Simulation summary

[CCSD(T) embedded in RPA+] GeO2, S migration by the vacancy mechanism, α-quartz, on O's site, paired with a vacancy of O, charge 0 (remark: The program warned of excitonic_instability at the lowest form or on the highest hop, so an electronic state may not be the lowest; At the highest saddle the closed shell isn't the lowest electronic state; A doubles amplitude reaches 0.18, so one determinant may be a poor start; this method missed its lab check): E_mig for diffusion along [0 0 1] = 3.68 eV
[DFT-r2SCAN] GaN, F_i migration, -1 charge state (remark: this method missed its lab check): E_mig for diffusion along [0 0 1] = 2.03 eV
[CCSD(T) embedded in RPA+] bixbyite In2O3, oxygen vacancy diffusion, +2 charge state (remark: not checked against measurements): single-hop energy barrier at the third-shortest hop distance of 2.96 Å = 0.55 eV
[DFT-HSE06] CdTe, H_i migration, -1 charge state: migration barrier in all three dimensions = 0.78 eV
[RPA+ on HSE06's orbitals] SiC, As migration by the vacancy mechanism, 3C, on Si's site, paired with a vacancy of Si, charge +1 (remark: In r2SCAN the search met a form with two or more host atoms on other elements' sites, 2.7 eV under the path's top; The program warned of excitonic_instability at the lowest form or on the highest hop, so an electronic state may not be the lowest; At the highest saddle the closed shell isn't the lowest electronic state; If the spin changes on the way, to 2 unpaired electrons, the barrier in r2SCAN could be as low as 5.59 eV; If the spin changes on the way, to 2 unpaired electrons, the barrier in HSE06 could be as low as 6.25 eV; The program warned of gap_may_close; this method missed its lab check): migration energy for three-dimensional diffusion = 6.61 eV
[RPA+ on r2SCAN's orbitals] Si, N migration by the interstitial mechanism, diamond-cubic, charge -1 (remark: r2SCAN's gap at that k-point is only 0.36 eV in one structure, and the RPA is unsure at small gaps): migration energy for three-dimensional diffusion = 0.43 eV
[DFT-r2SCAN] AlAs, migration of the Si_Al–Va_Al pair, -2 charge state (remark: this method missed its lab check): migration energy for three-dimensional diffusion = 2.36 eV
[DFT-HSE06] monoclinic HfO2, migration of the N_O–Va_O pair, -1 charge state (remark: this method missed its lab check): E_mig for diffusion along [0 1 0] = 3.42 eV
[RPA+ on HSE06's orbitals] YOF, Sn migration by the vacancy mechanism, rhombohedral, on Y's site, paired with a vacancy of Y, charge -2 (remark: this method missed its lab check): Em in the (0 0 1) plane = 3.33 eV
[RPA+ on r2SCAN's orbitals] SnO, H migration by the interstitial mechanism, tetragonal, charge +1 (remark: this method missed its lab check): Em in the (0 0 1) plane = 0.52 eV
[DFT-HSE06] GaP, S migration by the interstitial mechanism, zinc-blende, charge 0: migration energy for three-dimensional diffusion = 0.95 eV
[DFT-r2SCAN] GaAs, O_i migration, neutral: migration barrier in all three dimensions = 1.64 eV
[DFT-r2SCAN] zircon-type HfSiO4, Cl_i migration, -1 charge state (remark: In r2SCAN a form with the displaced host atom further from the guest, or the host further rearranged, lies up to 0.6 eV below the lowest compact form; this method missed its lab check): E_mig for diffusion along [0 0 1] = 0.08 eV
[DFT-HSE06] β-Ga2O3, K_i migration, +1 charge state: migration barrier height along [0 1 0] = 0.42 eV
[RPA+ on HSE06's orbitals] ordered crystalline InGaZnO4, K_i migration, +1 charge state (remark: r2SCAN's barrier changed by -0.36 eV from the smaller supercell to the larger, so it may not be converged in the cell's size; In r2SCAN a form with the displaced host atom further from the guest, or the host further rearranged, lies up to 0.2 eV below the lowest compact form; r2SCAN's value in the smaller cell, where this and the later corrections are taken, differs from the larger cell's by 0.36 eV; this method missed its lab check): E_mig for diffusion along [0 1 0] = 0.98 eV
[DFT-HSE06] corundum Al2O3, Hf_i migration, +4 charge state (remark: 1 of the search's elastic bands or relaxations gave no result, which could hide a lower path): migration barrier in all three dimensions = 4.23 eV
[DFT-r2SCAN] AlN, migration of the Sn_Al–Va_Al pair, -2 charge state: Em in the (0 0 1) plane = 2.73 eV, energy at the top of the highest solute-atom jump = 1.38 eV, Em (3D, upper bound) = 2.81 eV
[DFT-HSE06] fluorite-type CaF2, Ni_i migration, neutral: migration barrier in all three dimensions = 0.66 eV
[DFT-r2SCAN] ZnTe (space group F-43m), V migration by the interstitial mechanism, zinc-blende, charge +2, unpaired electrons: 3 (remark: The search reached its limit of time before it had tried every likely hop, so a lower path is likelier than usual): migration barrier in all three dimensions = 1.41 eV
[DFT-r2SCAN] bulk 2H-WSe2, B_i migration, -1 charge state: Em in the (0 0 1) plane = 1.49 eV, Em (3D, upper bound) = 2.82 eV
[RPA+ on HSE06's orbitals] diamond-cubic C, Br_i migration, -1 charge state (remark: r2SCAN's barrier changed by +0.36 eV from the smaller supercell to the larger, so it may not be converged in the cell's size; r2SCAN's value in the smaller cell, where this and the later corrections are taken, differs from the larger cell's by 0.38 eV; HSE06's own value at that k-point differs by 0.67 eV from that with the cell's usual sampling, so the defect's levels disperse or its state differs; not checked against measurements): migration energy for three-dimensional diffusion = 5.60 eV
[DFT-r2SCAN] ZnO (space group P63mc), Ta migration by the interstitial mechanism, wurtzite, charge +5 (remark: In r2SCAN a form with the displaced host atom further from the guest, or the host further rearranged, lies up to 0.8 eV below the lowest compact form): Em in the (0 0 1) plane = 1.23 eV, Em (3D, upper bound) = 1.44 eV
[DFT-HSE06] ordered ferroelectric HfZrO4, Mn_i migration, +3 charge state, unpaired electrons: 4: migration barrier height along [1 0 0] = 2.31 eV
[RPA+ on HSE06's orbitals] ZrO2, Ar migration by the interstitial mechanism, monoclinic, charge 0 (remark: this method missed its lab check): Em in the (1 0 0) plane = 2.47 eV